Calculated properties

At the PBE level, In3AlP2As2 (space group R3m) (-0.75% uniaxial strain along [1-100]) shows a mean lateral strain ε_lat of 0.195 %.
According to PBEsol, Ni5PtFe2 (space group #123) (uniaxial strain ε = +0.5% along [001]) has a mean lateral strain ε_lat of -0.180 %.
According to rev-vdW-DF2, SnPbO2 (space group #99) (uniaxial strain ε = +1.5% along [110]) has a mean lateral strain ε_lat of -0.432 %.
According to PBEsol, smithsonite (ZnCO3) (space group R-3c) (+0.5% uniaxial strain along [1-100]) has a mean lateral strain ε_lat of -0.171 %.
At the PBEsol level, NiPt2Co2Fe5 (space group #123) (uniaxial strain ε = +2% along [110]) shows a mean lateral strain ε_lat of -0.647 %.
At the PBE level, CdHgSTe (space group P3m1) (-0.5% uniaxial strain along [0001]) shows a mean lateral strain ε_lat of 0.160 %.
According to PBEsol, In2GaAlO6 (space group R3) (-0.75% uniaxial strain along [1-100]) has a mean lateral strain ε_lat of 0.249 %.
At the PBEsol level, Zn2SnGeO6 (space group R3) (+1.5% uniaxial strain along [0001]) shows a mean lateral strain ε_lat of -0.366 %.
At the PBEsol level, Cu8O3S (space group #111) (uniaxial strain ε = +2% along [110]) shows a mean lateral strain ε_lat of -1.037 %.
According to rVV10, ordered W0.25Mo0.75Se0.5Te1.5 (space group #156) (uniaxial strain ε = +0.75% along [0001]) has a mean lateral strain ε_lat of -0.063 %.
According to LDA, AlScYN3 (space group #156) (uniaxial strain ε = -2.4% along [1-100]) has a mean lateral strain ε_lat of 0.638 %.
According to PBE, CoNiCu (space group P3m1) (-1% uniaxial strain along [1-100]) has a mean lateral strain ε_lat of 0.313 %.